DFT results

formula	functional	result
CrO₂(100) (P4₂/mnm)/Pd(111) (Fm3̄m)	r2SCAN+rVV10	minimum distance across the interface d_min 2.03 Å; CPD 1.19 eV
LiPb(112̄0) (R3̄m)/BN(0001) (P6₃/mmc)	r2SCAN+rVV10	minimum distance across the interface d_min 3.63 Å; interface dipole potential step ΔV 0.414 eV
Pt(100) (Fm3̄m)/SrHfO₃(010) (Pnma), lattice match 2	r2SCAN+rVV10	minimum distance across the interface d_min 2.07 Å; interface dipole potential step ΔV 1.61 eV
Au(100) (Fm3̄m)/BaS(100) (Fm3̄m)	r2SCAN+rVV10	minimum distance across the interface d_min 2.70 Å; interface dipole potential step ΔV 2.31 eV
GeO₂(110) (P4₂/mnm)/C(110) (Fd3̄m)	r2SCAN+rVV10	minimum distance across the interface d_min 1.38 Å
I4/mcm CuAl2(110) on P3121 GaAsO4(0001)	r2SCAN+rVV10	minimum distance across the interface d_min 1.83 Å; interface dipole potential step ΔV 0.155 eV
VRh₃(100) (Pm3̄m)/BaTe₂(101) (I4/mcm)	r2SCAN+rVV10	minimum distance across the interface d_min 2.61 Å; interface dipole potential step ΔV 0.481 eV
MgCu₂(100) (Fd3̄m)/NaF(100) (Fm3̄m)	r2SCAN+rVV10	minimum distance across the interface d_min 2.01 Å; interface dipole potential step ΔV 1.94 eV